{"compound": "Ti4Rh3", "space_group": "R-3", "method": "r2SCAN meta-GGA", "Ti–Rh nearest-neighbor distance [Å]": 2.67, "shortest Ti–Ti bond length [Å]": 2.68}